{"formula": "polar Pca2₁ phase of ZrO2 with 6.25 cat.% Mg and compensating vacancies on 3.12% of O sites", "case": "(001) film at 0% biaxial strain, one quasi-random Zr30Mg2O62 cell, single domain, axis 1 the long one and 3 along the polarization as counted from fluorite", "xc": "r²SCAN+rVV10", "remark": "not checked against measurements; the polar phase is strongly distorted", "C11 [GPa]": 276, "C22 [GPa]": 386, "C33 [GPa]": 384, "C23 [GPa]": 129, "C13 [GPa]": 88, "C12 [GPa]": 128}
{"formula": "Al0.75Sc0.25N (wurtzite), B content 8.33% of cation sites", "case": "(0001) film at -3% biaxial strain, one quasi-random Al32Sc12B4N48 cell, single domain", "xc": "LDA", "remark": "not checked against measurements", "C11 [GPa]": 319, "C12 [GPa]": 162, "C13 [GPa]": 128, "C33 [GPa]": 297, "C44 [GPa]": 75}
{"formula": "(B, Y)-codoped w-AlN with B on 12.5% and Y on 12.5% of cation sites", "case": "stress-free, one quasi-random Al36B6Y6N48 cell, single domain", "xc": "LDA", "remark": "not checked against measurements", "C11 [GPa]": 291, "C12 [GPa]": 139, "C13 [GPa]": 129, "C33 [GPa]": 278, "C44 [GPa]": 92}
{"formula": "polar Pca2₁ phase of Hf0.5Zr0.5O2 with 9.38 cat.% Ni and compensating vacancies on 4.69% of O sites", "case": "stress-free, one quasi-random Zr15Hf14Ni3O61 cell, single domain, axis 1 the long one and 3 along the polarization as counted from fluorite", "xc": "r2SCAN", "remark": "not checked against measurements", "C11 [GPa]": 324, "C22 [GPa]": 351, "C33 [GPa]": 353, "C23 [GPa]": 118, "C13 [GPa]": 103, "C12 [GPa]": 130}
{"formula": "polar orthorhombic (Pca21) Hf0.5Zr0.5O2 with Gd on 12.5% of the cation sites and Ta on 12.5% of the cation sites", "case": "stress-free, one quasi-random Hf12Zr12Gd4Ta4O64 cell, single domain, axis 1 the long one and 3 along the polarization as counted from fluorite", "xc": "LDA", "remark": "not checked against measurements", "C11 [GPa]": 381, "C22 [GPa]": 387, "C33 [GPa]": 355, "C23 [GPa]": 132, "C13 [GPa]": 123, "C12 [GPa]": 160}
{"formula": "polar Pca2₁ phase of ZrO2 with 12.5 cat.% Gd and compensating vacancies on 3.12% of O sites", "case": "stress-free, one quasi-random Zr28Gd4O62 cell, single domain, axis 1 the long one and 3 along the polarization as counted from fluorite", "xc": "PBEsol", "remark": "not checked against measurements; a more distorted form of the stress-free polar phase is lower", "C11 [GPa]": 323, "C22 [GPa]": 348, "C33 [GPa]": 360, "C23 [GPa]": 132, "C13 [GPa]": 119, "C12 [GPa]": 138}
{"formula": "wurtzite-structure AlN", "case": "(0001) film at +3% biaxial strain, single domain", "xc": "PBEsol", "remark": "not checked against measurements", "C11 [GPa]": 328, "C12 [GPa]": 96, "C13 [GPa]": 105, "C33 [GPa]": 264, "C44 [GPa]": 121}
{"formula": "hexagonal wurtzite Al0.75Sc0.25N with a cation-site Be fraction of 8.33% and an anion-site O fraction of 8.33%", "case": "stress-free, one quasi-random Al32Sc12Be4N44O4 cell, single domain", "xc": "HSE06", "remark": "not checked against measurements", "C11 [GPa]": 301, "C12 [GPa]": 130, "C13 [GPa]": 119, "C33 [GPa]": 231, "C44 [GPa]": 103}
{"formula": "AlN (wurtzite), B content 4.17% of cation sites", "case": "(0001) film at 0% biaxial strain, one quasi-random Al46B2N48 cell, single domain", "xc": "PBEsol", "remark": "not checked against measurements", "C11 [GPa]": 386, "C12 [GPa]": 138, "C13 [GPa]": 109, "C33 [GPa]": 362, "C44 [GPa]": 114}
{"formula": "(Mg, Zr)-codoped w-Al0.75Sc0.25N with Mg on 4.17% and Zr on 4.17% of cation sites", "case": "stress-free, one quasi-random Al32Sc12Zr2Mg2N48 cell, single domain", "xc": "HSE06", "remark": "not checked against measurements", "C11 [GPa]": 314, "C12 [GPa]": 146, "C13 [GPa]": 131, "C33 [GPa]": 222, "C44 [GPa]": 102}
{"formula": "La- and F-doped o-ZrO2 (Pca2₁), La on 3.12% of cation sites and F on 1.56% of anion sites", "case": "stress-free, one quasi-random Zr31LaO63F cell, single domain, axis 1 the long one and 3 along the polarization as counted from fluorite", "xc": "r2SCAN", "remark": "not checked against measurements", "C11 [GPa]": 335, "C22 [GPa]": 377, "C33 [GPa]": 367, "C23 [GPa]": 126, "C13 [GPa]": 99, "C12 [GPa]": 131}
{"formula": "hexagonal wurtzite AlN with a cation-site Zn fraction of 8.33% and an anion-site O fraction of 8.33%", "case": "stress-free, one quasi-random Al44Zn4N44O4 cell, single domain", "xc": "PBEsol", "remark": "not checked against measurements", "C11 [GPa]": 354, "C12 [GPa]": 131, "C13 [GPa]": 106, "C33 [GPa]": 343, "C44 [GPa]": 102}
{"formula": "polar orthorhombic (Pca21) HfO2 with Zr on 75% of the cation sites, with the dopants filling adjacent cation planes in turn, normal to the polar phase's a axis", "case": "stress-free, Zr24Hf8O64 cell, single domain, axis 1 the long one and 3 along the polarization as counted from fluorite", "xc": "r²SCAN+rVV10", "remark": "not checked against measurements", "C11 [GPa]": 388, "C22 [GPa]": 396, "C33 [GPa]": 382, "C23 [GPa]": 128, "C13 [GPa]": 113, "C12 [GPa]": 151}
{"formula": "polar orthorhombic (Pca21) Hf0.5Zr0.5O2 with Y on 6.25% of the cation sites and compensating vacancies on 1.56% of the O sites", "case": "(111) film at 0% biaxial strain, one quasi-random Hf15Zr15Y2O63 cell, single domain, axis 1 the long one and 3 along the polarization as counted from fluorite", "xc": "r2SCAN", "remark": "not checked against measurements", "C11 [GPa]": 355, "C22 [GPa]": 386, "C33 [GPa]": 385, "C23 [GPa]": 127, "C13 [GPa]": 108, "C12 [GPa]": 140}
{"formula": "silicon-doped HfO2 in the polar Pca2_1 phase, Si on 6.25% of cation sites", "case": "stress-free, one quasi-random Hf30Si2O64 cell, single domain, axis 1 the long one and 3 along the polarization as counted from fluorite", "xc": "LDA", "remark": "not checked against measurements", "C11 [GPa]": 350, "C22 [GPa]": 392, "C33 [GPa]": 396, "C23 [GPa]": 142, "C13 [GPa]": 113, "C12 [GPa]": 141}
{"formula": "wurtzite Al0.67Sc0.33N with Ga on 8.33% of the cation sites", "case": "(0001) film at -3% biaxial strain, one quasi-random Al28Sc16Ga4N48 cell, single domain", "xc": "LDA", "remark": "not checked against measurements", "C11 [GPa]": 328, "C12 [GPa]": 174, "C13 [GPa]": 146, "C33 [GPa]": 282, "C44 [GPa]": 73}